Within r2SCAN+rVV10, B2 TiCo (Pm-3m) is found to have a volume of 13.2 Å³ per atom.
intermetallic Pt9MgAl2 (P-3m1) (on the lattice of Pt9Al2Ga) was studied in PET-OMat-S (machine-learned potential) (remark: without LO-TO splitting), where its highest zone-center phonon equals 284 cm⁻¹.
the hafnium sulfide HfS3 (P2_1/m) (+3% uniaxial strain along [100]) was studied in LDA, where its energy relative to the unstrained cell equals 5.392 meV/atom and its uniaxial stress, positive in tension equals 3.212 GPa.
AlB3Sb4 (R3m) was studied in PET-MAD-S 1.6 (machine-learned potential) (remark: without LO-TO splitting), where its highest zone-center phonon equals 588 cm⁻¹.
Within LDA, intermetallic CaScZn4 (Pmmm) is found to have a formation energy of -0.32 eV per atom.
Hf2V3Ni (R-3m) (on the lattice of Ta2V3Ni) was studied in HSE06 (remark: without LO-TO splitting), where its highest zone-center phonon equals 357 cm⁻¹.
Within HSE06+D3(BJ), O (P42/mnm) is found to have a volume of 21.0 Å³ per atom.
Within GFN1-xTB (tight binding), Si3GeSn2 (I-4m2) (remark: without LO-TO splitting) is found to have a highest zone-center phonon of 370 cm⁻¹.